DFT results

Calculations on gaseous NiCl2(thf) (name: dichloro(tetrahydrofuran)nickel) with ωB97M-V//ωB97X-D3(BJ) (remark: DFT may falsely share the charge between the ion's pieces) yield a cation ΔE<sub>relax</sub> (neutral geometry → loosely bound fragments) of -1.40 eV.
With ωB97M-V/SMD//B3LYP-D4, we obtain for Si–Ge bond cleavage in SiH<sub>2</sub>F-GeH<sub>3</sub> (a cluster model of SiGe) by HF<sub>2</sub>⁻ in aqueous solution (3 extra explicit H2O, [etchant] = 1 M, associative pathway) (remark: this method missed its lab check; the change with temperature is unreliable; ωB97M-V's barriers for Ge and SiGe are far above those from measured etch rates) a free energy of activation ΔG<sub>act</sub> (80 °C, max. rise from reactants or any prior minimum) of 54.0 kJ/mol and a common logarithm of the transition-state theory (TST) rate per bond per second in 1 molar etchant at 80 °C of 4.9.
Calculations on a free-standing 1.56 nm diameter [111] nanowire of IrAl (Pm-3m) (74 atoms per repeat, as Al37Ir37) with RPBE on rescaled r²SCAN geometries yield a N(E<sub>F</sub>) of 0.464 states/(eV atom).
Calculations on an indium-on-zirconium substitution (In<sub>Zr</sub>) in zircon-type ZrSiO<sub>4</sub> with DD-RSH-CAM yield a closest indium–oxygen distance, charge state +1 of 2.08 Å, an off-center displacement of In (charge state +1) of 0.27 Å, a closest indium–oxygen distance, charge state 0 of 2.13 Å, an off-center displacement of In (charge state 0) of 0.14 Å, a closest indium–oxygen distance, charge state -1 of 2.18 Å and an off-center displacement of In (charge state -1) of 0.00 Å.
With HSE06 ΔSCF on r²SCAN+rVV10 geometries, we obtain for a C atom (bonded to H and 2 C; one of 4 alike) of intact adsorbed benzotriazole on dried amorphous SiO2, with strained, exposed Si and 1.4 free OH per nm² (coverage 0.69 per nm²) (remark: its lab check passed, but had no case like this; one small patch, and a learned potential made the glass; the surface is metastable, as it has a lower form) a C 1s core-electron binding energy (CEBE) from the adsorbate-free substrate's vacuum level on a scale anchored to one measured line of 291.43 eV.
With r²SCAN+rVV10//rev-vdW-DF2, we obtain for CH<sub>2</sub>CCCCH<sub>2</sub> adsorbed on Ru/Si-terminated CsCl-type RuSi(110) (remark: the same calculation in rev-vdW-DF2 missed its lab check on binding energies) a Gibbs adsorption energy within the harmonic approximation at 200 °C and 10 Pa of -1.28 eV, a Gibbs adsorption energy within the harmonic approximation at 300 °C and 10 Pa of -0.97 eV and a Gibbs adsorption energy within the harmonic approximation at 400 °C and 10 Pa of -0.67 eV.
Calculations on a surface Ni atom (bonded to 5 Si, and to Cl of the adsorbate; level with the adsorbate-free surface's top heavy atom) beside reacted MoCl5 (split into Cl4Mo (on Ni and Si) and Cl (on Si)) on bare NiSi (010) substrate (Pnma axes, b < a, c) (adsorption density 0.89 nm⁻²) with r²SCAN ΔSCF on r²SCAN+rVV10 geometries (remark: its lab check passed, but had no case like this; the thin slab distorts; the surface is metastable, as it has a lower form; its calibration, in a metal, may not carry over; other products may be lower) yield a Ni 2p3/2 core-level binding energy relative to E<sub>F</sub> (calibrated against one experimental peak) of 852.52 eV.
Calculations on LaPd<sub>2</sub>Si<sub>2</sub> (I4/mmm, no. 139) (r2SCAN lattice parameters and atomic positions) with LAK yield a resistivity–mean free path product for transport along a, constant-λ approximation of 15.5 ×10⁻¹⁶ Ω m², a ρλ along the c axis at constant λ of 8.57 ×10⁻¹⁶ Ω m² and a ρ<sub>0λ</sub> from the directionally averaged conductivity in the constant-mean-free-path approximation of 12.2 ×10⁻¹⁶ Ω m².